DFT results

PBE+D3 gives the trigonal SnPbGe₂ (112̄0) surface (space group P3m1) (8.9 Å thick layer) an ionisation energy of 4.5 eV.